Q: What does HSE06-D3(BJ)//r2SCAN+rVV10 give for the reaction Si2Cl6(g) → Si2Cl5* + Cl* (dissociative adsorption) at two bonded surface atoms (bare Si and bare Si) on otherwise H-covered Si(110) (1.25 nm² cell) (remark: its k-points omit Γ, so the gap may be too wide)?
A: The computed gap of the thin slab with its surface states (before the step) is 1.40 eV, the highest occupied level of the slab (before the step, relative to vacuum) is -5.37 eV, the lowest unoccupied level of the slab (before the step, relative to vacuum) is -3.97 eV, the computed gap of the thin slab with its surface states (at the transition state) is 2.06 eV and the computed gap of the thin slab with its surface states (with the products adsorbed) is 2.50 eV.

Task: estimate the r2SCAN with semicore states result for an In atom (bonded to 6 O at 2.08 to 2.32 Å) in amorphous In-Ga-Zn oxide (In:Ga:Zn = 2:2:1) (defect-free, quenched sample 4) (remark: such values missed their lab check, which had only other elements; a learned potential made the glass).
Answer: quadrupole coupling C_Q of ¹¹⁵In -207 MHz

Q: What does r²SCAN give for N on the Si site (N<sub>Si</sub>) in beta-trisilicon tetranitride (charge 0, C1 symmetry, local vibrational mode: the 3rd highest of 3 found about its light atoms, mainly a stretch of N-N, in a phonon gap) (remark: its lab check passed, but had no case like this; further local modes may be missing; may lie within the host's longitudinal optical band)?
A: The isotope shift of the harmonic wavenumber (¹⁵N in place of ¹⁴N at the defect's N) is -4.0 cm-1.

Task: estimate the CCSD(T)//ωB97X-D3(BJ) result for dissociative electron ionisation of an isolated MoF<sub>2</sub>Cl molecule giving neutral MoF<sub>2</sub>, Cl⁺ and 2 outgoing electrons (remark: not checked against measurements).
Answer: thermochemical threshold energy at 0 K 17.02 eV

Q: What does r²SCAN give for Mn substituting for Ni at the coincidence interface of NiAl(110) with O-terminated α-quartz SiO2(0001) (substituting for Ni 0.8 Å from the interface plane, one solute atom per 1.74 nm², matched at 15:8 surface cells, rotated by 30°, SiO2 strained by 2.9% and 0.8%) (remark: not checked against measurements; an idealized interface, with no sites tried inside the SiO2; the partner has distorted)?
A: The segregation energy from a substitutional site in bulk NiAl (negative if bound) is -1.21 eV.

Q: What does r²SCAN give for C on the S site adjacent to a H interstitial (C<sub>S</sub>–H<sub>i</sub>) in molybdenite (moly disulfide) (P6<sub>3</sub>/mmc, #194) (2H polytype, at the measured lattice, charge -1, C3v symmetry, atom: the defect's H, with 1 C as neighbours)?
A: The single-atom (Einstein) wavenumber (stiffest axis, with all other atoms held) is 2972 cm-1, the single-atom (Einstein) wavenumber (middle axis, with all other atoms held) is 815 cm-1 and the single-atom (Einstein) wavenumber (softest axis, with all other atoms held) is 815 cm-1.

Q: What does r2SCAN+rVV10 give for the reaction O-SiPh(OMe)2* + H → O-SiPh(OMe)* + MeOH (ligand's removal by a hydrogen atom; following O-H* + SiPh(OMe)3 → O-SiPh(OMe)2* + MeOH; the grafted Si is bonded to one O of the surface) on hydroxylated α-cristobalite SiO<sub>2</sub>(101) with 4.9 single silanols per nm² (lateral cell area of 1.63 nm²)?
A: The zero-point correction to the reaction energy (from the separated reactants to the separated products) is 0.20 eV.

Task: estimate the rev-vdW-DF2 result for the band of the bend of OH bonded to Ge and Hf (the higher in wavenumber of 2 such; one mode per cell) at the reacting site after the step O-H* + HfCl4 → O-HfCl3* + HCl on (2×1)-reconstructed Ge(100) surface with each dimer capped by one OH and one H and all OH on the same side of the row (A<sub>cell</sub> = 1.3 nm²) (remark: the product may have lower forms).
Answer: harmonic wavenumber 999 cm-1

Q: What does r2SCAN + Boltzmann transport give for hexagonal SrPd<sub>5</sub> (P6/mmm, #191) (remark: this method missed its lab check)?
A: The phonon-limited resistivity at 295 K (along a) is 22.0 μΩ cm, the phonon-limited resistivity at 295 K (along c) is 17.0 μΩ cm and the phonon-limited resistivity at 295 K (averaged over directions) is 20.1 μΩ cm.

Q: What does HSE06 on r2SCAN geometries give for an O atom (bonded to 1 In and 2 Ga; 2.40 Å from the defect) at interstitial H (charge -1; as a hydroxyl; nearest metals Ga at 2.4 Å, Ga at 2.4 Å, Ga at 2.5 Å, In at 2.7 Å and In at 2.9 Å) in amorphous InGaZnO_x (In/Ga/Zn molar ratio 1/4/1) (remark: such values missed their lab check; a learned potential made the glass; metals trap two of the electrons, and in HSE06 such forms are almost never as stable as charge +1; includes a lasting rearrangement of the glass)?
A: The quadrupole coupling C_Q of ¹⁷O is 6.09 MHz.

Q: What does r2SCAN+rVV10 give for TiCl4 adsorbed on fluorinated anatase TiO2(101), with 5.2 terminal F and 5.2 bridging F per nm² (coverage 0.86 per nm², intact)?
A: The deformation energy of the surface is 0.00 eV, the deformation energy of the adsorbate is 0.00 eV, the interaction energy of the deformed adsorbate and surface is -0.39 eV, the nonlocal dispersion term of the adsorption energy is -0.29 eV, the zero-point energy change on adsorption is 0.01 eV and the highest harmonic wavenumber of the adsorbate is 506 cm-1.

Task: estimate the r2SCAN ΔSCF on r2SCAN+rVV10 geometries result for a Hf atom (bonded to 4 Cl, and to 2 O of the surface) of intact adsorbed HfCl4 on clean m-HfO<sub>2</sub>(-111) (surface coverage 0.76 nm⁻²) (remark: its lab check passed, but had no case like this; partly dissociated, with a bond stretched by over 18%; its calibration, in a metal, may not carry over; less sure for a transition metal in a compound).
Answer: core-level Hf 4f7/2 binding energy (from the vacuum level of the adsorbate-free surface, calibrated to one measured line) 22.32 eV

Q: What does scalar-relativistic ωB97M-V give for the Se–Cd pair (neutral atoms, isolated) (lowest-energy electronic solution found, head-on encounter, energy as E<sub>CM</sub>) (remark: not checked against measurements)?
A: The distance of closest approach (at 1000 eV) is 0.653 Å and the distance of closest approach (at 3000 eV) is 0.4658 Å.

Task: estimate the ωB97M-V//ωB97X-D3(BJ) result for the gas-phase reaction MoCl5 + cyclo[NHSiH2NHSiH2] → Mo(NHSiH2NHSiH2Cl)Cl4 (second reactant: a molecular model of a silazane ring of two Si; surface modeled: silicon nitride) (remark: not checked against measurements; a structure keeps a stray imaginary mode).
Answer: reaction enthalpy at 298 K -166.0 kJ/mol, Gibbs energy of reaction at 100 °C and 1 bar -104.6 kJ/mol, Gibbs energy of reaction at 200 °C and 1 bar -86.9 kJ/mol, Gibbs energy of reaction at 300 °C and 1 bar -69.2 kJ/mol and Gibbs energy of reaction at 400 °C and 1 bar -51.4 kJ/mol

Task: estimate the rev-vdW-DF2 result for the reaction MoO2Cl2* → MoOCl2* + O* on Mo(321) precovered with 10.8 O per nm² (1.11 nm² cell) (remark: this method missed its lab check on clean surfaces' barriers; the barrier may be far too high, as the path may not begin at the reactant's lowest pose; the saddle has no imaginary mode on a rigid slab; the layer rearranges into a higher form than its reference, and a lower one may exist; an earlier saddle may be higher).
Answer: energy of the transition state relative to the gas-phase reactant -1.87 eV and energy of the transition state less that on the clean surface, both relative to the gas 4.02 eV

Q: What does scalar-relativistic MP2 give for the P–Pt pair (neutral atoms, isolated) (lowest-energy electronic solution found, head-on encounter, energy as E<sub>CM</sub>) (remark: not checked against measurements)?
A: The distance of closest approach (at 300 eV) is 0.821 Å and the distance of closest approach (at 1000 eV) is 0.584 Å.

Task: estimate the harmonic transition-state theory on rev-vdW-DF2 result for the reaction Co(iPr-dad)2* → Co(CH3CH(CH3)NCHCNCH(CH3)CH3)(iPr-dad)* + H* on Co/Si-terminated CoSi(100) (iPr-dad: 1,4-diisopropyl-1,4-diazabutadiene) (remark: this method missed its lab check on barriers).
Answer: log10 of the backward rate constant in s⁻¹ (300 °C, per site at unit coverages) -10.3 and log10 of the reaction probability per collision from the gas (300 °C) 0.0

Q: What does r²SCAN give for a Zn atom (bonded to 5 O; 3.71 Å from the defect) at an O vacancy (charge 0; the missing O was bonded to 2 In and 2 Zn; nearest metals Zn at 1.6 Å, In at 1.7 Å, In at 2.4 Å, Zn at 2.4 Å and Zn at 3.7 Å) in amorphous InGaZnO_x (In/Ga/Zn molar ratio 2/1/3) (remark: such values missed their lab check; a learned potential made the glass)?
A: The quadrupole coupling C_Q of ⁶⁷Zn is 16.7 MHz and the field-gradient asymmetry η is 0.54.

Task: estimate the RPBE//r2SCAN+rVV10 result for tris(tert-butoxy)(hydroxy)silane adsorbed on pristine Ru(0001) (slab cell with a surface area of 1.01 nm²) (remark: not checked against measurements; crowded by its periodic images).
Answer: molecular adsorption energy (negative if bound) 0.65 eV

Q: What does RPBE//rev-vdW-DF2 give for loss of one H atom from adsorbed CH<sub>3</sub>CH<sub>2</sub>CH<sub>3</sub> to the surface, forming CH<sub>3</sub>CH<sub>2</sub>CH<sub>2</sub>* and H*, on Si-terminated NiSi<sub>2</sub>(111) (remark: the reactant is unbound in this method, so this means little)?
A: The activation barrier from the adsorbed reactant is 1.75 eV.

Task: estimate the optB88-vdW//rev-vdW-DF2 result for the elementary step CH<sub>3</sub>CHCH<sub>2</sub>* → CH<sub>2</sub>CHCH<sub>2</sub>* + H* on CO-covered Rh(111) with 9.9 preadsorbed CO per nm² (lateral cell area: 1.01 nm²) (remark: the same calculation in rev-vdW-DF2 missed its lab check on clean surfaces' barriers; any barrier to entering the layer is left out).
Answer: energy of the transition state relative to the gas-phase reactant 0.10 eV

Task: estimate the r²SCAN result for an O atom (bonded to 2 In and 1 Zn; to 3 In and 1 Zn without the defect; 2.90 Å from the defect) at interstitial H (charge +1; as a hydroxyl; nearest metals In at 2.6 Å, In at 2.7 Å, In at 2.7 Å, Zn at 2.9 Å and Ga at 3.0 Å) in amorphous InGaZnO_x (In/Ga/Zn molar ratio 3/1/2) (remark: such values missed their lab check; a learned potential made the glass; the structure isn't a minimum in HSE06).
Answer: quadrupole coupling C_Q of ¹⁷O 4.51 MHz and field-gradient asymmetry η 0.07

Task: estimate the r2SCAN+rVV10//rev-vdW-DF2 result for the AlH<sub>2</sub>(CH<sub>3</sub>)* → AlH<sub>2</sub>* + CH<sub>3</sub>* step on the Al-terminated (110) facet of γ-TiAl (remark: this method puts whole depositions too far uphill; the slab's lower magnetic state isn't used).
Answer: reaction energy (each species adsorbed separately) 0.63 eV

Q: What does RPBE-D3//r2SCAN+rVV10 give for SiH3(NMe2) adsorbed on hydroxylated wurtzite ZnO(10-10), with 3.0 terminal OH, 3.0 bridging OH and 3.0 H2O per nm² (coverage 0.75 per nm², reacted: SiC2H10N (with H from the surface, on O)) (remark: not checked against measurements; other products may be lower)?
A: The reactive adsorption energy from the gas (negative if exothermic) is -0.72 eV.